## Ba2HFCl2 (P-4m2)
SevenNet-l3i5+D3(BJ) (machine-learned potential) results
bulk elastic modulus: 39 GPa

## Mo2RuAl3 (P63/mmc), on the lattice of Nb2RuAl3
HSE06 results
DOS within ~0.4 eV of E_F: 0.453 states/eV per atom